Computed values

compound, system, method, remark, result
amorphous indium gallium zinc oxide with an atomic ratio of In:Ga:Zn = 3:1:1, "O atom (bonded to 2 In and 2 Zn at 2.01 to 2.21 Å), quenched sample no. 2, free of defects", DFT (r2SCAN), such values missed their lab check; a learned potential made the glass, ¹⁷O C_Q -2.38 MHz; EFG asymmetry parameter η 0.58
amorphous Ga-Zn oxide (Ga:Zn = 2:1), "O atom (bonded to 2 Ga and 2 Zn; 2.98 Å from the defect) at interstitial H (charge -1; as H on metal; nearest metals Ga at 1.6 Å, Ga at 2.1 Å, Ga at 2.9 Å, Zn at 3.1 Å and Zn at 3.2 Å)", LAK on r²SCAN geometries, "such values missed their lab check; a learned potential made the glass; usually not the lowest form at this charge; includes a lasting rearrangement of the glass; the sign means little, as η is near 1", ¹⁷O C_Q 4.16 MHz
amorphous form of In2O3, "O atom (bonded to 4 In; to 3 In without the defect; 3.78 Å from the defect) at an O vacancy (charge +2; the missing O was bonded to 4 In; nearest metals In at 2.2 Å, In at 2.3 Å, In at 2.3 Å, In at 2.7 Å and In at 3.6 Å)", LAK on r²SCAN geometries, such values missed their lab check; a learned potential made the glass; includes a lasting rearrangement of the glass, ¹⁷O C_Q 2.00 MHz
amorphous In-Ga-Zn oxide (In:Ga:Zn = 1:1:2), "O atom (bonded to 1 Ga and 2 Zn; 3.27 Å from the defect) at interstitial H (charge +1; as a hydroxyl; nearest metals Ga at 2.4 Å, Ga at 2.6 Å, In at 2.8 Å, Zn at 3.1 Å and In at 3.3 Å)", DFT (r2SCAN), such values missed their lab check; a learned potential made the glass, ¹⁷O C_Q 4.97 MHz; EFG asymmetry parameter η 0.65
low-density a-InGaZnO4 (ρ = 5.53 g/cm³), "O atom (neighbours In at 2.03 Å (which has 6 O), In at 2.04 Å (5 O), In at 2.07 Å (5 O); 2.66 Å from the defect) at interstitial H (charge -1; as H on metal; nearest metals In at 1.8 Å, In at 2.1 Å, Zn at 2.9 Å, In at 3.4 Å and In at 3.5 Å)", HSE06 on r²SCAN geometries, such values missed their lab check; a learned potential made the glass; usually not the lowest form at this charge, ¹⁷O C_Q 5.36 MHz; EFG asymmetry parameter η 0.39
amorphous In-Ga-Zn oxide (In:Ga:Zn = 1:3:2), "O atom (bonded to 1 In, 1 Ga and 2 Zn; 3.68 Å from the defect) at an O vacancy holding two H (charge +2; as one H on metal and a hydroxyl; the missing O was bonded to 2 Ga and 1 Zn; nearest metals Ga at 1.7 Å, Zn at 1.9 Å, Ga at 2.5 Å, Ga at 3.1 Å and In at 3.5 Å)", DFT (r2SCAN), such values missed their lab check; a learned potential made the glass, ¹⁷O C_Q -2.04 MHz; EFG asymmetry parameter η 0.85
amorphous indium gallium zinc oxide with an atomic ratio of In:Ga:Zn = 1:4:1, "O atom (bonded to 2 Ga and 1 Zn; 2.45 Å from the defect) at an O vacancy (charge 0; the missing O was bonded to 3 Ga; nearest metals Ga at 1.4 Å, Ga at 1.6 Å, Ga at 2.1 Å, Ga at 2.8 Å and Ga at 3.4 Å)", DFT (r2SCAN), such values missed their lab check; a learned potential made the glass, ¹⁷O C_Q 5.03 MHz; EFG asymmetry parameter η 0.42
amorphous indium gallium zinc oxide with an atomic ratio of In:Ga:Zn = 10:1:1, "O atom (bonded to 4 In at 2.09 to 2.29 Å), quenched sample no. 4, free of defects", DFT (r2SCAN), such values missed their lab check; a learned potential made the glass, ¹⁷O C_Q 2.19 MHz; EFG asymmetry parameter η 0.62
amorphous In-Zn oxide (In:Zn = 2:1), "O atom (bonded to 3 In and 1 Zn at 2.03 to 2.23 Å), defect-free, quenched sample 2", LAK on r²SCAN geometries, such values missed their lab check; a learned potential made the glass, ¹⁷O C_Q 2.84 MHz
amorphous indium gallium zinc oxide with an atomic ratio of In:Ga:Zn = 2:1:1, "O atom (bonded to 1 In, 2 Ga and 1 Zn; 2.75 Å from the defect) at an O vacancy (charge 0; the missing O was bonded to 2 In and 1 Ga; nearest metals Ga at 1.6 Å, In at 1.9 Å, In at 2.6 Å, Zn at 2.7 Å and Zn at 2.9 Å)", LAK on r²SCAN geometries, such values missed their lab check; a learned potential made the glass, ¹⁷O C_Q -3.00 MHz
In-Ga-O in the amorphous phase (In:Ga at. ratio 3:1), "O atom (bonded to 4 In at 2.16 to 2.28 Å), quenched sample no. 2, free of defects", LAK on r²SCAN geometries, such values missed their lab check; a learned potential made the glass, ¹⁷O C_Q 1.41 MHz
amorphous In-Ga-Zn oxide (In:Ga:Zn = 2:2:1), "O atom (bonded to 1 In and 2 Zn; 3.67 Å from the defect) at interstitial H (charge +1; as a hydroxyl; nearest metals Ga at 2.4 Å, Ga at 2.4 Å, In at 2.9 Å, In at 3.1 Å and Ga at 3.1 Å)", LAK on r²SCAN geometries, such values missed their lab check; a learned potential made the glass, ¹⁷O C_Q 4.92 MHz
amorphous Ga2O3, "O atom (bonded to 3 Ga at 1.86 to 1.91 Å), defect-free, quenched sample 1", LAK on r²SCAN geometries, such values missed their lab check; a learned potential made the glass, ¹⁷O C_Q 4.19 MHz
amorphous indium gallium zinc oxide with an atomic ratio of In:Ga:Zn = 1:2:1, "O atom (bonded to 3 In and 1 Ga at 1.94 to 2.46 Å), quenched sample no. 4, free of defects", DFT (r2SCAN), such values missed their lab check; a learned potential made the glass, ¹⁷O C_Q 2.64 MHz; EFG asymmetry parameter η 0.63
amorphous indium gallium zinc oxide with an atomic ratio of In:Ga:Zn = 3:1:2, "O atom (bonded to 1 In and 3 Zn; 2.69 Å from the defect) at interstitial H (charge -1; as H on metal; nearest metals In at 1.7 Å, Zn at 2.4 Å, Zn at 2.4 Å, Zn at 2.5 Å and In at 2.8 Å)", DFT (r2SCAN), such values missed their lab check; a learned potential made the glass; usually not the lowest form at this charge, ¹⁷O C_Q 4.06 MHz; EFG asymmetry parameter η 0.74
amorphous indium gallium zinc oxide with an atomic ratio of In:Ga:Zn = 4:2:3, "O atom (bonded to 1 In, 1 Ga and 1 Zn at 1.83 to 2.10 Å), quenched sample no. 4, free of defects", LAK on r²SCAN geometries, such values missed their lab check; a learned potential made the glass, ¹⁷O C_Q 4.36 MHz